DFT results

* V4Co2Ir3 (C2/m, #12): r2SCAN largest spin moment within a sphere 1.18 μB